DFT results

Formula; Space group; Case; Functional; Remark; Result; experiment
ZrSnS2Se2; Pm; nanosheet, 1 layer thick; optB88-vdW; doubtful: it includes the strain energy of another functional's geometry; formation energy -0.91 eV per atom; -
AlIn3N2As2; P3m1; -; MACE-MPA-0 (machine-learned potential); doubtful: the cell and its end members may not have kept one structure; energy of mixing from Al2NAs and In2NAs in the P3m1 structure 87.45 meV/atom; -
Li3Ag; Fm-3m; -; GGA-PBEsol; -; density of states within about 0.4 eV of the Fermi level 0.367 states/eV per atom; -
CoFe; R-3m; (11-20) face, 7.5 Å thick; PET-OMat-S (machine-learned potential); -; surface energy 2.44 J/m²; -
Sn9Pb3O16; C222; -; GGA-PBEsol; -; "density 6.620 g/cm³; mean distance to the nearest neighbour 2.136 Å; lattice constant a 12.29 Å; lattice constant b 12.31 Å; lattice constant c 6.453 Å; mean distance from Pb to its 3 nearest neighbours 2.177 Å"; -
InGaSe2; P-3m1; nanosheet, 1 layer thick; revPBE+D3(BJ); -; calculated smallest direct gap 1.821 eV; -
TaNb5N10; Cm; -; GGA-PBEsol; -; electron effective mass 0.37 electron masses; -
tetragonal silver indium selenide; -; -; GGA-PBE; -; "lattice constant a 6.196 Å; lattice constant c 12.07 Å; density 5.454 g/cm³; mean distance to the nearest neighbour 2.654 Å; mean distance from Se to its 4 nearest neighbours 2.660 Å"; a = 6.09 Å (298 K), density = 5.81 g/cm³ (chalcopyrite, X-ray)
CrSiTe3; -; neutral Si-on-Cr antisite in a sheet, 30-atom cell; LAK; doubtful: the moment doesn't fit the electron count, so bands are partly filled on this k-mesh; "net spin moment of the cell 15.5 μB; largest spin moment on one atom 3.346 μB"; -
K2Te; Fm-3m; (111) surface, 14.3 Å film; PET-OMAD-S+D3(BJ) (machine-learned potential); -; surface energy 0.28 J/m²; -
In2Ga4N3As3; P3m1; -; MACE-MPA-0 (machine-learned potential); -; bulk modulus 80 GPa; -
CsCl-type nickel monoaluminide; -; (110) face, 10.1 Å thick; GGA-PBEsol; -; "mean distance to the nearest neighbour 2.442 Å; distance between the film's outermost nuclei 8.264 Å; shortest distance between two atoms 2.392 Å"; -